{"formula": "V2TcFe", "sg": "Fm-3m", "case": "(331) face", "xc": "r2SCAN", "electron work function [eV]": 4.27}